Computed values

Crystal	Symmetry	Case	observed	Theory	Remark	Result
Sc2PdAu	P4/mmm	-	-	PBEsol	-	volume 18 Å3/atom
Au4In3Sn3	P3m1	Ag(Au) center (site 1 of 4), 1 in 12	-	TM	doubtful: it includes the strain energy of another functional's geometry	substitutional energy 0.5 eV
Mg4Rh8AlSi3	Pm-3m	-	-	MS-B86bl	doubtful: it includes the strain energy of another functional's geometry	ΔH_mix relative to MgRh2Si (Fm-3m) and MgRh2Al (Fm-3m) -27.29 meV/atom
Tl3TaS4	I-43m	Ti(Ta) center, 1 in 4	undoped Tl3TaS4 (I-43m): optical gap = 2.6 eV (optical transmittance edge)	HSE06	-	computed largest energy gap near the Fermi level 3.191 eV; computed energy gap between occupied and unoccupied states 0.000 eV
Pb7Se2Te5	P-1	Sb substituting for Pb (site 1 of 4), 1 in 14	-	AM05	-	computed energy gap between occupied and unoccupied states 0.000 eV
Sc2Ti2Ge2N	I4/mmm	-	-	PBEsol	without LO-TO splitting	highest-frequency Γ mode without LO–TO splitting 692 1/cm
geikielite (magnesium titanate)	R-3	Ba(Mg) center, 1 in 14	-	PBEsol	-	substitutional energy 1.6 eV
RhPO5	C2/c	-	-	HISS	-	largest local magnetic moment (spin contribution) 0.837 Bohr magnetons
TaIrCo	P63/mmc	Nb substituting for Ta, 25% Nb	-	HSE06	-	mean density of states in a window of roughly ±0.4 eV centred on EF 0.510 states/eV per atom
Ru7Ir5	P3m1	-	-	PET-MAD-S 1.6 (machine-learned potential)	-	K0 265 GPa
YFe2BSi	I4mm	(100) surface, 7.4 Å film	-	HSE06	-	work function Φ 3.7 eV
ordered Cd0.75Hg0.25O	Pmmm	-	-	rev-vdW-DF2	-	volume 14 Å3/atom